Computed values

According to optB88-vdW, zirconium nickel stannide half-Heusler has a lattice constant a of 6.140 Å. When it is measured, a = 6.11 Å (half-Heusler, MgAgAs type).